DFT results

amorphous In-Ga-Zn oxide (In:Ga:Zn = 1:2:1), O atom (bonded to 3 Ga; 3.35 Å from the defect) at interstitial H (charge -1; as a hydroxyl; nearest metals Zn at 2.3 Å, Ga at 2.4 Å, Zn at 2.9 Å, In at 2.9 Å and Ga at 3.0 Å) | r²SCAN (remark: such values missed their lab check; a learned potential made the glass; metals trap two of the electrons, and in HSE06 such forms are almost never as stable as charge +1; includes a lasting rearrangement of the glass) | ¹⁷O C_Q 5.15 MHz | ηQ 0.45